DFT results

Cu2 Ni1 Sr1 (R-3m)
functional: r²SCAN
resistivity from phonons at 300 K (in the basal plane): 5.659 μΩ cm
resistivity from phonons at 300 K (along c): 24.58 μΩ cm
electron-phonon coupling constant λ: 0.162
electrons' mean free path at 300 K: 18.03 nm

Rh1 Ru3 (P6_3/mmc)
functional: r²SCAN
resistivity from phonons at 300 K (in the basal plane): 9.815 μΩ cm
resistivity from phonons at 300 K (along c): 7.799 μΩ cm
electron-phonon coupling constant λ: 0.464
electrons' mean free path at 300 K: 6.825 nm

Al6 Nb1 Ta1 (P4/mmm)
functional: r²SCAN
remark: doubtful
resistivity from phonons at 300 K (in the basal plane): 27.84 μΩ cm
resistivity from phonons at 300 K (along c): 24.60 μΩ cm
electron-phonon coupling constant λ: 0.099
electrons' mean free path at 300 K: 35.86 nm

Ga1 Pt2 Sc1 (P6_3/mmc)
functional: r²SCAN
resistivity from phonons at 300 K (in the basal plane): 22.91 μΩ cm
resistivity from phonons at 300 K (along c): 43.09 μΩ cm
electron-phonon coupling constant λ: 0.520
electrons' mean free path at 300 K: 5.245 nm